Simulation summary

| compound | symmetry | theory | remark | bulk/shear modulus ratio | v_l [km/s] | shear sound velocity [km/s] | average acoustic velocity [km/s] | T_Debye [K] | glass limit of κ_lat [W/mK] |
|---|---|---|---|---|---|---|---|---|---|
| MnHfV2O6 | P1, triclinic | r2SCAN+U | - | 2.52 | 6.68 | 3.40 | 3.81 | 509 | 1.5 |
| TiNiRuRh | Pmmm, orthorhombic | r2SCAN | metallic, and in good metals electrons carry most of the heat | 2.21 | 6.31 | 3.36 | 3.75 | 473 | 1.3 |